{"compound": "Ga3O3N", "space_group": "R-3m, no. 166", "method": "DFT-HSE06", "calculated Eg [eV]": 3.39}
{"compound": "Sr5Si2N6", "space_group": "C2/m, no. 12", "method": "DFT-HSE06", "calculated Eg [eV]": 2.60}
{"compound": "WTeSe", "space_group": "P-6m2, no. 187", "method": "G0W0 with spin-orbit coupling", "calculated Eg [eV]": 0.62}
{"compound": "Sn9Sb6OSe2", "space_group": "P31m, no. 157", "method": "DFT-r2SCAN", "calculated Eg [eV]": 0.49}
{"compound": "Li2Ti4N5", "space_group": "P-3m1, no. 164", "method": "DFT-r2SCAN", "calculated Eg [eV]": 0.00}
{"compound": "W4As3S8", "space_group": "P-3", "method": "DFT-HSE06", "calculated Eg [eV]": 1.26}
{"compound": "ScTi8B18", "space_group": "P6/mmm, no. 191", "method": "DFT-r2SCAN", "calculated Eg [eV]": 0.00}
{"compound": "CsLiY2Ge2S6", "space_group": "R-3", "method": "r²SCAN+rVV10", "calculated Eg [eV]": 1.79}